Computed values

When Sn2GeSi (Pmm2) (-1% biaxial strain in the (001) plane) is calculated with GGA-PBE (remark: doubtful), the average DOS within approximately ±0.2 eV of the Fermi level is 0.055 states/eV per atom.
When AlCoNb2 (F-43m, No. 216) is calculated with DFT-LDA, the average DOS within approximately ±0.2 eV of the Fermi level is 1.721 states/eV per atom, the mean carrier speed at the Fermi energy is 2.047 10⁵ m/s and the largest atomic spin magnetic moment is 0.000 μB.
When GePdTa (P4/nmm, No. 129) is calculated with GGA-PBE, the average DOS within approximately ±0.2 eV of the Fermi level is 0.669 states/eV per atom.
When Mg3CdN (Pm-3m) is calculated with GGA-PBE, the average DOS within approximately ±0.2 eV of the Fermi level is 0.329 states/eV per atom, the polarization-averaged intraband plasma energy is 4.368 eV and the directionally averaged resistivity–mean free path product is 17.74 10⁻¹⁶ Ω m².
We ran GGA-PBEsol on LiPbGe (P63/mmc) (remark: doubtful) and found that its average DOS within approximately ±0.2 eV of the Fermi level is 0.410 states/eV per atom.
We ran WC on ZrTiN2 (Pmmn) and found that its average DOS within approximately ±0.2 eV of the Fermi level is 0.334 states/eV per atom.
We ran GGA-PBEsol on WTiC (R3m) and found that its average DOS within approximately ±0.2 eV of the Fermi level is 0.703 states/eV per atom and its mean carrier speed at the Fermi energy is 2.597 10⁵ m/s.
We ran GGA-PBEsol on C2HfZr (P4/mmm, No. 123) (-4.5% [100] uniaxial strain, lateral dimensions fixed) and found that its average DOS within approximately ±0.2 eV of the Fermi level is 0.137 states/eV per atom.
We ran LAK on Nb2TaN3 (P-6m2) (at 4 GPa) and found that its average DOS within approximately ±0.2 eV of the Fermi level is 0.049 states/eV per atom.
When Au2CoNiSn4 (C2/m, No. 12) (biaxial ε∥ = -1.5%, (001) plane) is calculated with r²SCAN, the average DOS within approximately ±0.2 eV of the Fermi level is 0.457 states/eV per atom, the total energy per atom referenced to zero strain is 4.233 meV/atom and the mean in-plane stress (negative in compression) is -2.313 GPa.
We ran DFT-LDA on CoPSe3 (R-3, No. 148) (P = 8 GPa) and found that its average DOS within approximately ±0.2 eV of the Fermi level is 0.412 states/eV per atom.
When Pb2ZrNbO6 (Pmm2) is calculated with GGA-PBE, the average DOS within approximately ±0.2 eV of the Fermi level is 0.395 states/eV per atom.
We ran r²SCAN on PdPtSi4Ti2 (Pm, No. 6) and found that its average DOS within approximately ±0.2 eV of the Fermi level is 0.381 states/eV per atom.
When NbS2Se2W (P-6m2, No. 187) (biaxial ε∥ = +1%, (0001) plane) is calculated with r²SCAN, the average DOS within approximately ±0.2 eV of the Fermi level is 0.426 states/eV per atom.
When NbSe2 (niobium diselenide) (P63/mmc, No. 194) is calculated with r2SCAN+rVV10, the average DOS within approximately ±0.2 eV of the Fermi level is 0.881 states/eV per atom.
When CHfMoN (R3m, No. 160) is calculated with GGA-PBEsol, the average DOS within approximately ±0.2 eV of the Fermi level is 0.391 states/eV per atom and the mean carrier speed at the Fermi energy is 5.102 10⁵ m/s.
When Ba2FeO6Zr (Fm-3m, No. 225) (P = 12 GPa) is calculated with GGA-PBEsol, the average DOS within approximately ±0.2 eV of the Fermi level is 0.351 states/eV per atom, the electron spin polarization in an energy window around EF is -99.95 % and the largest atomic spin magnetic moment is 1.572 μB.
When CsCl-type MnRh (biaxial ε∥ = -2%, (001) plane) is calculated with revPBE, the average DOS within approximately ±0.2 eV of the Fermi level is 0.826 states/eV per atom, the electron spin polarization in an energy window around EF is 79.91 %, the largest atomic spin magnetic moment is 3.433 μB, the total energy per atom referenced to zero strain is 8.538 meV/atom and the mean in-plane stress (negative in compression) is -4.622 GPa. Experimentally, unstrained MnRh (tetragonal CuAu (L1_0) type, P4/mmm) has an ordered moment of 2.3 μB (for Mn, 77 K, neutron diffraction).
When AuH4Sc (Cmmm, No. 65) is calculated with DFT-LDA, the average DOS within approximately ±0.2 eV of the Fermi level is 0.137 states/eV per atom.
When Bi3Sb (Cm, No. 8) (+2.25% [100] uniaxial strain, lateral dimensions fixed) is calculated with WC (remark: doubtful), the average DOS within approximately ±0.2 eV of the Fermi level is 0.102 states/eV per atom.
We ran GGA-PBEsol on Fe6Ru (C2/m, No. 12) (+3% [010] uniaxial strain, lateral dimensions fixed) and found that its average DOS within approximately ±0.2 eV of the Fermi level is 0.965 states/eV per atom, its electron spin polarization in an energy window around EF is 28.71 %, its largest atomic spin magnetic moment is 2.373 μB, its total energy per atom referenced to zero strain is 10.09 meV/atom and its σ_uniaxial (tensile > 0) is 9.297 GPa.
When Al3GaSb4 (Pmm2, No. 25) is calculated with rSCAN, the average DOS within approximately ±0.2 eV of the Fermi level is 0.513 states/eV per atom.
When cubic NbO3Sr is calculated with r²SCAN, the average DOS within approximately ±0.2 eV of the Fermi level is 0.246 states/eV per atom.
When Ti2N (dititanium nitride) (R-3m, No. 166) is calculated with DFT-LDA, the average DOS within approximately ±0.2 eV of the Fermi level is 0.836 states/eV per atom and the mean carrier speed at the Fermi energy is 2.914 10⁵ m/s.